DFT results

r²SCANh gives monoclinic Ti2K2S5 (space group C2/c, no. 15) a calculated least direct gap of 2.33 eV, a density of 2.55 g/cm³ and an energy above competing phases of 21 meV/atom.

r²SCAN+rVV10 gives monoclinic Y2CaTe4 (space group P2_1/c, no. 14) (spin-unpolarized) a calculated least direct gap of 1.42 eV.

r²SCAN+U gives tetragonal Fe2Mn2Sr6O13 (space group P4/mmm, no. 123) a calculated least direct gap of 0.70 eV.

HSE gives CeThO4 (space group I41/amd) a calculated least direct gap of 3.52 eV.